Task: estimate the hybrid DFT (HSE06) result for a Cu interstitial defect in amorphous hafnium-silicon-nitrogen-oxygen (18.2 at.% Hf, 18.2 at.% Si, 18.2 at.% N and 45.5 at.% O) (site-averaged) (remark: this method missed its lab check in oxides; a learned potential made the glass).
Answer: E_vert(-1→0) referenced to the valence band maximum 1.46 eV and EC − Et, vertical transition -1 → 0 2.93 eV

Task: estimate the r²SCAN+rVV10 result for amorphous Si-Ca-O-N (cation ratio Si:Ca = 93:7, N/(N+O) = 0.51) (remark: a learned potential made the glass; this method failed its lab check; its conductivities tend to be low).
Answer: 100 K thermal conductivity by the Allen-Feldman (AF) method 0.434 W/mK, 150 K thermal conductivity by the Allen-Feldman (AF) method 0.662 W/mK, 200 K thermal conductivity by the Allen-Feldman (AF) method 0.832 W/mK, 250 K thermal conductivity by the Allen-Feldman (AF) method 0.959 W/mK, 400 K thermal conductivity by the Allen-Feldman (AF) method 1.19 W/mK and 500 K thermal conductivity by the Allen-Feldman (AF) method 1.27 W/mK

Task: estimate the r²SCAN+rVV10 result for amorphous Ge–Si–Te–Se (31 at.% Ge, 22 at.% Si, 30 at.% Te and 17 at.% Se) (remark: a learned potential made the glass).
Answer: mass density 4.492 g/cm3, Young's modulus (Y) 29.566 GPa, CN_avg 3.070, average bond distance 2.499 Å and formation energy -0.023 eV/atom

Q: What does r²SCAN+rVV10 give for amorphous zinc tin oxide (Zn0.55Sn0.45O1.45) (remark: a learned potential made the glass)?
A: The harmonic specific heat at 100 K is 0.190 J/(g K), the harmonic specific heat at 150 K is 0.276 J/(g K), the harmonic specific heat at 200 K is 0.341 J/(g K), the harmonic specific heat at 250 K is 0.389 J/(g K), the harmonic specific heat at 300 K is 0.423 J/(g K) and the harmonic specific heat at 400 K is 0.467 J/(g K).